Computed values

- W(110) (clean surface), tetrakis(dimethylamido)hafnium adsorbed on a full inhibitor layer of 1,3-diisopropylimidazol-2-ylidene (bound by IiPr → C9H15N2* + ½ H2; 1.3 per nm²), 1.48 nm² cell: transition-state theory on rev-vdW-DF2//r2SCAN+rVV10 (remark: not checked against measurements; the reference layer relaxed to a lower form; with estimated vibrations) Arrhenius parameter Ea of molecular desorption at 250 °C 0.81 eV, log10 k_des (k_des in s⁻¹) for desorption of the intact molecule at 150 °C 9.4, log10 k_des (k_des in s⁻¹) for desorption of the intact molecule at 250 °C 11.3, log10 k_des (k_des in s⁻¹) for desorption of the intact molecule at 350 °C 12.5